Simulation summary

| Crystal | Symmetry | System | Method | Remark | Result |
|---|---|---|---|---|---|
| HZO (HfZrO4) | P21 | Cr_Hf defect, ordered structure, atoms exchanged with the bulk elements | rev-vdW-DF2 with HSE06 band edges | not checked against measurements | formation energy (EF = Eg/2) 5.54 eV; preferred defect charge q with the electron chemical potential at mid-gap -1 e |
| I transfer from adsorbed SiI3OC(CH3)(CHC(CH3)(O)) to the Si-terminated (011) surface of MnP-type RhSi (lattice constants b < a < c) to form SiI2OC(CH3)(CHC(CH3)(O))* and I* | - | - | rev-vdW-DF2 | this method missed its lab check | apparent activation energy relative to the gas-phase reactant -2.18 eV |